PBEsol run on Y6InAlN8 (C2/m), neutral yttrium vacancy (V(Y)) (site 3 of 3), pure-element reservoirs, 32-atom supercell finished: formation energy = 8.60 eV